DFT results

crystal	symmetry	system	method	remark	isotropic ⁶⁹Ga hyperfine coupling a [MHz]	axial ⁶⁹Ga hyperfine coupling b (A∥ = a + 2b) [MHz]
InGaZnO4	P2/m	Si on Ga's site next to interstitial F, Ga and Zn ordered in rows, charge +1, spin 1/2, about C1 symmetry, nucleus: Ga with 5 O at 1.87 to 2.13 Å, 3.58 Å from the atom with the most spin	DD-PBE0 on HSE06 geometries	a lower, rearranged state exists; the isotropic part lacks core polarization	-28.8	3.25
wurtzite GaN	P63mc, #186	point defect Sb_N, charge +1, spin 1/2, about C1 symmetry, nucleus: Ga with 4 N at 1.92 to 1.96 Å, 5.01 Å from the atom with the most spin	DD-PBE0 on HSE06 geometries	the isotropic part lacks core polarization	13.4	4.23